Compound; Space group; Case; Functional; Result
In3GaAs2Sb2; Pmm2; +1% uniaxial strain along [010]; r2SCAN meta-GGA; "longest As bond length in the first coordination shell 2.680 Å; mean ε_trans -0.268 %"
monoclinic As4Te5; P21/m; at a pressure of 1 GPa; HSE06+D3; "longest As bond length in the first coordination shell 2.635 Å; relative volume change -6.680 %"
monoclinic ordered HgGeP0.5As1.5; C2; +1% (001) biaxial strain; r2SCAN meta-GGA; "longest As bond length in the first coordination shell 2.684 Å; perpendicular strain ε_⊥ along the (001) normal -0.683 %"
monoclinic Y6As2Sb3Bi; C2/m; -0.5% (001) biaxial strain; r2SCAN meta-GGA; "longest As bond length in the first coordination shell 2.984 Å; perpendicular strain ε_⊥ along the (001) normal 0.354 %"
monoclinic TaCsAs2O8; C2/m; +0.5% (010) biaxial strain; HSE06 hybrid DFT; "longest As bond length in the first coordination shell 1.705 Å; perpendicular strain ε_⊥ along the (010) normal -0.156 %"
orthorhombic ordered InP0.25As0.25Sb0.5; Aem2; -; r2SCAN meta-GGA; longest As bond length in the first coordination shell 2.666 Å
orthorhombic Al2GaPAs2; Imm2; -; GGA-PBEsol; longest As bond length in the first coordination shell 2.459 Å
monoclinic ordered GaP0.5As0.5; Cm; +3% (010) biaxial strain; r2SCAN meta-GGA; "longest As bond length in the first coordination shell 2.512 Å; perpendicular strain ε_⊥ along the (010) normal -1.298 %"